DFT results

Mg₂Hf₄CN (P3̄m1, no. 164), keeping the Mg₂Ti₄CN lattice
functional: GGA-PBEsol
bulk resistivity at room temperature: 28.6 uOhm cm

silver aluminum ditelluride (AgAlTe₂) (P4₂/m, no. 84)
functional: vdW-DF3-opt1
remark: without LO-TO splitting
top zone-centre optical mode: 353 cm⁻¹

Sn₃SiO₈ (R3̄, no. 148)
functional: GGA-PBEsol
directionally averaged hole effective mass (harmonic mean): 2.203 mₑ
modulus of rigidity (Hill average): 116.4 GPa
E_VRH: 299.5 GPa
single-crystal elastic constant C11: 417.6 GPa
single-crystal elastic constant C12: 175.3 GPa

MgB (R3̄m, no. 166)
functional: PET-OMAD-S (machine-learned potential)
modulus of rigidity (Hill average): 78.02 GPa
E_VRH: 184.8 GPa
single-crystal elastic constant C11: 293.2 GPa
single-crystal elastic constant C12: 31.36 GPa
single-crystal elastic constant C13: 20.41 GPa
single-crystal elastic constant C33: 175.1 GPa

VMo₄ (R3̄m, no. 166)
functional: HSEsol+SOC
computed electronic band gap: 0.00 eV

CdGaAlSSe₃ (P1, no. 1), (001) biaxial strain, ε = -2%
functional: r²SCAN
computed electronic band gap: 2.57 eV

TaCr (Pm-3m)
functional: RPA@r²SCAN
E_form: -0.02 eV per atom

CaYRh₄ (F4̄3m, no. 216)
functional: r²SCAN
E_form: -0.63 eV per atom

Sc₂InAlN₄ (Pm, no. 6), (010) biaxial strain, ε = +1.5%
functional: PBEsol on HSE06 bands + SOC
μn (directional avg., T = 300 K): 449.8 cm²/(V s)
average in-plane electron mobility at 300 K (strain plane): 393.6 cm²/(V s)
electron mobility μ⊥ (perpendicular to the strained plane, T = 300 K): 562.0 cm²/(V s)

Cd₂PbS₂Se (P1, no. 1)
functional: GGA-PBEsol
bulk elastic modulus: 33 GPa

TiRh₃ (R3̄m, no. 166)
functional: HSE12s
computed electronic band gap: 0.00 eV
experiment: TiRh3 (Pm-3m): band gap = 0 eV (a metal, no gap)

InZnAs₂ (P2/m, no. 10)
functional: PET-OMat-S (machine-learned potential)
E_form: 0.05 eV per atom